Simulation summary

Q: What does G₀W₀@r²SCAN give for Sr-hardystonite (O7Si2Sr2Zn)?
A: The G₀W₀ onset energy for fast impact ionization by hot electrons is 13.44 eV, the calculated G₀W₀ bandgap Eg entering the impact ionisation rates is 7.09 eV, the G0W0 onset energy for rapid impact ionization by hot holes is 14.5 eV and the G_0W_0 lifetime τe at E − E_CBM = 15 eV is 3.64 fs.

Task: estimate the r²SCAN result for Sc3Hf2N4 (C2/m).
Answer: density 7.89 g/cm3, formation energy ΔEcp relative to the most competing phases 74 meV per atom, cohesive energy 6.77 eV atom⁻¹ and electronic DOS g(EF) 0.31 per eV per atom

Q: What does r²SCAN give for the (100) facet of MgTaN2 (magnesium tantalum nitride) (I41/amd, No. 141)?
A: The E_surf is 1.47 J m-2.

Task: estimate the r²SCAN+rVV10 result for the (20-1) surface of Be2Sn2AsP3 (C2) (remark: may be polar).
Answer: E_surf 1.14 J m-2

Task: estimate the HSE result for ilmenite-type MgSnO3 (R-3).
Answer: maximum directional lattice thermal conductivity κ_lat at T = 300 K (BTE with HSE06 force constants) 13.22 W/(m·K) and increase in lattice thermal conductivity on isotopic purification at 300 K (HSE06) 2.27 %

Task: estimate the r²SCAN result for GeSc2Se (R-3m, No. 166).
Answer: net magnetic moment μ 0.00 Bohr magnetons per atom

Task: estimate the AMSET without the carriers' screening of phonons (r²SCAN's bands fitted to HSE06's, with spin-orbit coupling) result for As2CuGa3Se2 (P-4m2, No. 115).
Answer: AMSET electron drift mobility at T = 600 K 827 cm2/V·s, Seebeck coefficient calculated with AMSET at 600 K and an electron concentration of 10¹⁹ cm⁻³ -129 uV/K, electron drift mobility along the second-best axis at T = 600 K from AMSET 836 cm2/V·s, inverse electron lifetime due to polar phonons in the impurity-free crystal at 600 K 18.3 per ps, polar optical phonon (POP) fraction of intrinsic electron scattering at 600 K 93 % and AMSET n-type conductivity at 600 K for n = 10¹⁹ cm⁻³ 680 S/cm

Task: estimate the r²SCAN+rVV10 result for AsGaSi (Imm2, No. 44).
Answer: cell volume per atom 21.7 Å^3/atom

Q: What does r²SCANh give for Pb2PtO4 (lead platinum oxide) (Pbam, No. 55)?
A: The calculated E_gap is 1.35 eV.

Q: What does r²SCAN give for Ca2ScSbO6 (P21/c)?
A: The density is 4.68 g/cm3, the formation energy ΔEcp relative to the most competing phases is -54 meV per atom and the cohesive energy is 5.74 eV atom⁻¹.

Q: What does r²SCAN+rVV10 give for CuPdSbS3 (P212121)?
A: The density is 5.48 g/cm3, the formation energy ΔEcp relative to the most competing phases is -27 meV per atom and the cohesive energy is 3.85 eV atom⁻¹.

Q: What does r²SCAN give for RhSi2 (rhodium silicide) (Fm-3m, No. 225)?
A: The shear modulus of elasticity is 22 GPa and the modulus of elasticity is 63 GPa.